Calculated properties

Calculations on discandium carbide (Sc2C) [No. 164] with PET-OMAD-S (machine-learned potential) yield an atomic volume of 17.5 Å^3/atom.